DFT results

## triclinic SrAs2Se2S2 (space group P1, triclinic)
AM05 results
remark: doubtful: it includes the strain energy of another functional's geometry
ΔH_mix relative to SrAs2S4 (P1) and SrAs2Se4 (P1): -4.130 meV/atom